First-principles data

compound	symmetry	functional	remark	formation energy [eV per atom]
C24H10F24N10Ir2	#2	r²SCAN+rVV10	-	-0.8
W5MoN6	#156	HSE06	-	0.0
Al5Pt4Mn	#123	PBEsol	-	-0.8
SrCu2GeO4	#121	TM	-	-1.5
L10 MnNi	-	rSCAN	doubtful: it includes the strain energy of another functional's geometry	-0.2
MgHg4Zn2Se7	#44	PBEsol	-	-0.5
Li2CdSnS4	#121	vdW-DF3-opt2	-	-1.0
Ni6Al5Ge	Cmmm	SOGGA	doubtful: it includes the strain energy of another functional's geometry	-0.6
ordered K0.5Na0.5TaO3	#38	WC	doubtful: it includes the strain energy of another functional's geometry	-2.7
V11Ni	#71	PET-OMat-S (machine-learned potential)	-	0.0
La2CoAg	#11	r2SCAN	-	-0.1
InGa4Al2As7	#160	HSE06	doubtful: it includes the strain energy of another functional's geometry	-0.5
Mn3Fe2Co2	#8	PBEsol	-	0.1
Be2ZnSe3	#9	HSE06	-	-0.9
Zr2N2Te	#71	LDA	doubtful: it includes the strain energy of another functional's geometry	-1.6
KTlZn2Bi2	#164	HSE06	doubtful: it includes the strain energy of another functional's geometry	-0.2
CaTiCl6	#148	LDA	-	-2.1
CdHg3STe3	Pmm2	r2SCAN	-	-0.3
Ag2MgZrSeS3	Pm	PBEsol	-	-0.9
LiIr2AuO6	#146	RPA@r²SCAN	doubtful: it includes the strain energy of another functional's geometry	-0.6
Mg4RuAg3	#123	BEEF-vdW	-	-0.1
Li2CrCl4	#12	r2SCAN	-	-1.8
TiCr2Pt9	P4/mmm	AM05	doubtful: it includes the strain energy of another functional's geometry	-0.4
CuTaNbSb3	#24	r²SCAN-L	doubtful: it includes the strain energy of another functional's geometry	-0.1